Crystal; Space group; Case; Theory; Result
PbZn3S4; R3m; -; MACE-MPA-0 (machine-learned potential); formation energy -0.66 eV per atom
CGe4Si4Zr; Cm; -; DFT-PBEsol; formation energy 0.20 eV per atom
ScVW; Imma; -; DFT (LDA); "density of states within about 0.2 eV of the Fermi level 1.872 states/eV per atom; largest spin moment on one atom 0.001 μB"
AgAuLi2O4Pd2; Pmm2; +2% biaxial (100) strain at constant perpendicular cell length; PET-OMat-S (machine-learned potential); "energy relative to the unstrained cell 4.748 meV/atom; mean in-plane stress, positive in tension 2.829 GPa"